Computed values

1. BaPd2As2 in No. 123: GGA-PBEsol resistivity ρ at 300 K 40 micro-ohm cm
2. Sc2RuRh5C in I4mm: r2SCAN+rVV10 cell volume per atom 14 Å3/atom
3. K2PdTe2 in Immm: r2SCAN+rVV10 (remark: without LO-TO splitting) ω_max(Γ) 199 cm^-1
4. NH3F in R-3m: HSE theoretical E_g 8.4 eV